{"compound": "Fe2CoMn3", "space_group": "P2/m", "method": "hybrid DFT (HSE06)", "remark": "not the ground state; doubtful", "theoretical band gap E_g [eV]": 0.0}
{"compound": "Cd2Fe3Si", "space_group": "R-3m, no. 166", "system": "(0001)-plane biaxial strain: +1.6%", "method": "SevenNet-0 (machine-learned potential)", "average volume per atom [Å³/atom]": 15}
{"compound": "ZrCu2Ga", "space_group": "Fm-3m, no. 225", "method": "SCAN+rVV10", "average volume per atom [Å³/atom]": 14}
{"compound": "MoNi", "space_group": "Pmma, no. 51", "system": "under +6.75% shear between [001] and [100]", "method": "hybrid DFT (HSE06)", "remark": "without LO-TO splitting", "highest phonon wavenumber at q = 0 (without LO–TO splitting) [cm^-1]": 277}